## La4YAl3O12 (space group P-1)
DFT (r2SCAN) results
energy of mixing ΔE_mix (reference states: LaYO3 and LaAlO3, both in space group Pnma): 71.62 meV/atom